Computed values

the hcp Ru(0001) / 7 atomic planes of bcc Ta(110) / hcp Ru(0001) junction, listed from the bottom up, matched at 11:9:11 surface cells, strained by up to 0.1%, each crystal's close-packed rows turned from the last one's by 5° then 5°
functional: LAK + Landauer transport
remark: the same calculation in r2SCAN missed its lab check on sharp joins of pure metals; an idealized interface
areal resistance: 1.35 fΩ m²
R̄: 69.7 %
Landauer conductance divided by cross-sectional area: 0.5142 ×10¹⁵ S/m²